{"compound": "Al3NPAs", "space_group": "P3m1", "system": "-1% strain applied along the [1-100] axis", "method": "r²SCAN", "total energy per atom referenced to zero strain [meV/atom]": 0.558, "uniaxial tensile stress (negative in compression) [GPa]": -1.125}
{"compound": "Na2AsPS4", "space_group": "P1", "method": "r²SCAN", "density [g/cm³]": 2.485, "average nearest-neighbor distance [Å]": 2.311, "a-axis lattice constant [Å]": 5.600, "b [Å]": 5.762, "cell parameter along the c axis [Å]": 6.829, "mean nearest-neighbour (NN) distance of arsenic for a coordination number of 3 [Å]": 2.292}
{"compound": "La4CdNiO4", "space_group": "Cmmm", "method": "GGA-PBEsol", "atomic volume [Å^3/atom]": 21.0}
{"compound": "In6ZrHf3Mg2", "space_group": "I4mm", "method": "r²SCAN", "electronic DOS in a window of about ±0.4 eV centered on the Fermi energy [states/eV per atom]": 0.470, "highest zone-center phonon frequency of the computed cell [cm⁻¹]": 231.6, "mixing energy relative to MgHf2In3 and MgZr2In3 in the P4/mmm structure [meV/atom]": 0.217}
{"compound": "YZr3", "space_group": "Pmm2", "method": "HSE", "computed E_gap [eV]": 0.00}
{"compound": "BiHgOSe", "space_group": "C2", "system": "constrained to the HgBiOS lattice", "method": "r²SCAN", "wavenumber of the lowest-lying optical phonon at the Brillouin zone centre (negative if imaginary) [cm⁻¹]": 20.46, "mean clamped-ion dielectric constant": 10.38, "directionally averaged long-wavelength refractive index": 3.222}
{"compound": "CaAuZn2Ge", "space_group": "I4mm", "method": "HSE", "wavenumber of the lowest-lying optical phonon at the Brillouin zone centre (negative if imaginary) [cm⁻¹]": 72.40}
{"compound": "AlZn2Nb", "space_group": "P4/mmm", "method": "GGA-PBEsol", "bulk modulus [GPa]": 139}
{"compound": "In2AgNiPd", "space_group": "P3m1", "method": "r²SCAN", "ΔHf [eV/atom]": -0.23}
{"compound": "AgSn3", "space_group": "R-3m", "method": "HSE", "remark": "without LO-TO splitting", "highest-frequency Γ mode without LO–TO splitting [cm⁻¹]": 129}
{"compound": "Zn3STe2", "space_group": "Cc", "method": "r²SCAN", "harmonic mean of the directional hole effective masses [mₑ]": 0.320, "highest zone-center phonon frequency of the computed cell [cm⁻¹]": 290.5}
{"compound": "ZrHfSe3Te", "space_group": "P3m1", "system": "under biaxial strain of +2% in the (0001) plane", "method": "r²SCAN", "remark": "doubtful: the gap is so narrow that the bands may be crossed or inverted", "computed E_gap [eV]": 0.09}